Simulation summary

rhombohedral BiAlO$_3$ was studied in vdW-DF3-opt2, where its magnetic moment equals 0.00 μB/atom. Within r²SCAN, Co$_7$Pt (P4/mmm, tetragonal) is found to have a formation energy of -0.03 eV/atom. Sr$_2$Pb (Fm$\bar{3}$m, cubic) was studied in r2SCAN+rVV10, where its shear modulus equals 17 GPa and its Young's modulus equals 41.9 GPa. PrThAsTe (R3m, rhombohedral) was studied in r2SCAN+rVV10, where its bulk modulus equals 77 GPa. Sr$_3$AlSb$_3$ (Pnma, orthorhombic) was studied in r2SCAN+rVV10, where its volume equals 33.3 Å³/atom. LiCrAs (P4/nmm, tetragonal) was studied in GGA-PBE, where its magnetic moment equals 0.00 μB/atom. In the lab, BaCu2S2 (phase not stated) shows a band gap of 2.3 eV. BaCu$_2$S$_2$ (I4/mmm, tetragonal) was studied in an optimally tuned hybrid with spin-orbit coupling, where its computed band gap equals 1.55 eV. Within r2SCAN+rVV10, Cs$_3$Ni$_2$O$_4$ (Cmcm, orthorhombic) is found to have a formation energy of -1.41 eV/atom. Within r2SCAN+rVV10, gadolinium oxybromide (GdOBr) (P4/nmm, tetragonal) is found to have a density of 6.89 g/cm³, an energy above competing phases of -133 meV/atom and a cohesive energy of 6.09 eV/atom. RbAgB$_2$Se$_4$ (P2/m, monoclinic) was studied in r2SCAN+rVV10, where its magnetic moment equals 0.00 μB/atom. GaVO$_3$ (R3c, rhombohedral) was studied in GGA-PBE, where its density equals 5.48 g/cm³, its energy above competing phases equals 92 meV/atom, its cohesive energy equals 5.43 eV/atom and its states at Fermi level equals 0.53 per eV per atom. Within r²SCAN, the (103) surface of MgPd2Si2 (I4/mmm) is found to have a work function of 4.40 eV. (H$_3$O)Cl$_3$ (C2/m, monoclinic) was studied in r2SCAN+D4, where its computed band gap equals 3.00 eV. Ba2Cu2CoO2S2 (I4/mmm) was studied in r²SCAN, where its magnetic moment equals 0.00 μB/atom. tetragonal cesium perrhenate (I4$_1$/amd, tetragonal) was studied in optB86b-vdW, where its volume equals 21.2 Å³/atom. Within GGA-PBE, lithium fluoroborate (LiBF$_4$) (P3$_1$21, trigonal) is found to have a bulk modulus of 8 GPa. NiRuF$_8$ (C2/m, monoclinic) was studied in r²SCAN, where its density equals 4.23 g/cm³ and its cohesive energy equals 3.65 eV/atom. TiFe2As (I4/mmm) was studied in GGA-PBE, where its largest atomic moment equals 0.95 μB, its magnetisation equals 0.00 T, its size of the spin polarisation at Fermi level equals 0.0 % and its lead of parallel spins over the best other order equals -22.3 meV per magnetic atom. Within r2SCAN+rVV10, K$_3$TlAc$_4$Se$_8$ (C2/m, monoclinic) is found to have a magnetic moment of 0.00 μB/atom. As measured, CsPbCl3 (cubic perovskite, Pm-3m) has a density of 4.168 g/cm³ (323 K, X-ray density). Within r2SCAN+rVV10, cesium lead trichloride (CsPbCl$_3$) (R$\bar{3}$, rhombohedral) is found to have a density of 3.95 g/cm³, an energy above competing phases of 61 meV/atom and a cohesive energy of 3.34 eV/atom. Within r²SCAN, BaAu$_2$O$_4$ (I4$_1$/a, tetragonal) is found to have a computed band gap of 1.82 eV. silver zinc tin sulfide (Ag$_2$ZnSnS$_4$) (I$\bar{4}$2m, tetragonal) was studied in r2SCAN+rVV10, where its magnetic moment equals 0.00 μB/atom. Within r2SCAN+rVV10, Cr3TeCl7 (P3m1) is found to have a magnetic moment of 0.00 μB/atom. La$_2$Mn$_3$O$_9$ (P$\bar{3}$m1, trigonal) was studied in r²SCAN, where its density equals 6.11 g/cm³ and its cohesive energy equals 5.70 eV/atom.